1. HfTa2Al2, slab model of the (100) surface, thickness ≈ 11 Å, indices referred to the ordered cell, In substituted for the outermost Al: DFT-PBEsol density of states within about 0.2 eV of the Fermi level 0.952 states/eV per atom
2. LaPt3Sn in #99, neutral Pt vacancy defect (10-fold site), calculated in a cell of 30 atoms: DFT-HSE06 density of states within about 0.4 eV of the Fermi level 0.371 states/eV per atom
3. Sc2Ti2BiSb in #107, Si-for-Sb substitution, site fraction 1/5: DFT (LDA) density of states within about 0.4 eV of the Fermi level 1.170 states/eV per atom
4. Fe3Pd4Ni in C2/m: HSE03 (remark: doubtful: the cells may be in different spin or electronic states, so their differences needn't come from the stated change) density of states within about 0.4 eV of the Fermi level 0.379 states/eV per atom, spin polarisation near the Fermi level -46.64 %, largest spin moment on one atom 3.647 μB
5. K2NiF4-type Sr2TiO4, As-for-O substitution (next to 1 Ti), site fraction 1/20: DFT-HSE06 calculated gap between filled and empty levels 0.000 eV, net spin moment of the cell 1 μB, largest spin moment on one atom 0.476 μB
6. Fe2Co3Pd3 in #156, Li-for-Pd substitution (next to 6 Co and 6 Pd), x_Li = 8.33%: DFT-HSE06 density of states within about 0.4 eV of the Fermi level 0.322 states/eV per atom, spin polarisation near the Fermi level -38.96 %, net spin moment of the cell 53.42 μB, largest spin moment on one atom 3.390 μB
7. A15 V3Si in #223, Be-for-Si substitution, site fraction 1/8: rev-vdW-DF2 (remark: doubtful: it includes the strain energy of another functional's geometry) substitution energy 2.12 eV
8. YRu2Ga2B in #123, Ir-for-Ru substitution, site fraction 1/8: DFT-r2SCAN substitution energy -0.31 eV
9. FeIr5 in #8: MACE-MPA-0 (machine-learned potential) lowest optical phonon at the zone centre (negative if imaginary) 83.98 cm⁻¹
10. MgHfPtPd in #216, (110) surface, 11.4 Å thin film: HISS (remark: doubtful: it includes the strain energy of another functional's geometry) surface energy 1.51 J/m2
11. W5Cr3N8 in P3m1, Ti substituting for Cr (site 1 of 3), 16.7% Ti: DFT-r2SCAN density of states within about 0.4 eV of the Fermi level 0.397 states/eV per atom, spin polarisation near the Fermi level 14.42 %, net spin moment of the cell 10.17 μB, largest spin moment on one atom 1.822 μB
12. YAlCO in R-3m, (11-20) surface, 8.6 Å film: DFT-r2SCAN ionization energy 3.31 eV